[r2SCAN] Fe5Si (P-62m), +1% biaxial strain in the (0001) plane, other dimensions held: net magnetic moment μ = 2.2 μ_B/atom
[r2SCAN] NaClF6 (No. 148): calculated E_g^dir = 3.158 eV